Ta16AsS3 in P4mm
functional: a learned potential, on a structure that the potential relaxed and DFT didn't
volume after relaxation with a machine-learning interatomic potential instead of DFT: 17.39 Å^3/atom
E_f (MLIP energy and geometry, not DFT-relaxed): -0.373 eV per atom
MLIP energy above competing phases (MLIP-relaxed structure, no DFT relaxation): 62 meV per atom

Ag5CrF8 in P2_1/c
functional: r2SCAN meta-GGA
volume: 14.4 Å^3/atom

pure-silica chabazite (SiO2) in R-3m
functional: HSE06 hybrid DFT
calculated VBM–CBM gap: 7.55 eV
measured: SiO2 (hexagonal, P3121): band gap 8.9 eV (direct)

ZnGaIO6 in P321
functional: HSE06 hybrid DFT
calculated E_g (direct): 3.55 eV
calculated E_gap with SO coupling: 3.55 eV

Lu3CuGeS7 in P63
functional: HSE06 hybrid DFT
calculated VBM–CBM gap: 2.64 eV

BaMg2ZnGa2Ge2O10F2 in C2, carriers: electrons
functional: HSE06 hybrid DFT
HSE06 minimum same-k energy spacing from the lowest conduction band to the next near the conduction band minimum (up to 5 eV): 1.46 eV

CoZnB in Cmcm
functional: r2SCAN meta-GGA
ΔH_f: -0.11 eV per atom

La3BiO6 in R-3
functional: HSEsol
magnetic moment per atom: 0.00 μB/atom